DFT results

r²SCAN+D3(BJ)-ATM gives F₆ScY [Fm3̄m, No. 225] an ε(0) of 6. SG4 predicts that CdCl₃Fr [Pm3̄m, No. 221] (shear strain of +2.25% between the [110] and [001] directions) has an ε(0) of 12. DFT-r2SCAN predicts that BeTe₄Zn₃ [P4̄m2, No. 115] (biaxially strained by +2.4% in the (100) plane) has an ε(0) of 10. DFT-r2SCAN predicts that Na3LiCl4 [Imm2] has an ε(0) of 6. DFT-r2SCAN predicts that Al₃InS₆ [Cm, No. 8] (biaxially strained by +2% in the (001) plane) has an ε(0) of 7. DFT-PBEsol predicts that Br₃CaIK₂ [Cm, No. 8] has an ε(0) of 8. DFT-r2SCAN gives Li₂SeSnSrTe₃ [Cm, No. 8] (remark: doubtful) an ε(0) of 12. DFT-r2SCAN gives AlCuSTe [Cc, No. 9] (biaxially strained by +3% in the (001) plane) an ε(0) of 10. r²SCAN+D3(BJ)-ATM predicts that Ge₂N₂O [Cc, No. 9] has an ε(0) of 8. DFT-PBEsol predicts that Al₄GaSb₅ [I4̄m2, No. 119] (remark: doubtful) has an ε(0) of 15. DFT-PBEsol gives GeMoN₄Na₂ [I4̄, No. 82] an ε(0) of 13. DFT-PBEsol gives Ca2ZnO3 [Cc] an ε(0) of 8. DFT-r2SCAN predicts that AlGaSe₃SrTe [Aem2, No. 39] (fixed SrInAlTeSe₃ cell) has an ε(0) of 11. DFT-PBEsol gives Ba6ZrO8 [Fm-3m] an ε(0) of 27. DFT-PBEsol gives CsMg₂RbSb₂ [P4mm, No. 99] (remark: doubtful) an ε(0) of 13. DFT-r2SCAN gives ClI₃MgRb₂ [Immm, No. 71] an ε(0) of 9.